Calculated properties

* NiCaN (P42/mmc): LDA c33 156.3 GPa, c44 46.22 GPa, Poisson's ratio (Hill) 0.290, polycrystalline longitudinal sound velocity 6.891 km s⁻¹, v_t (polycrystal) 3.748 km s⁻¹, Debye temperature derived from elastic moduli 517.3 K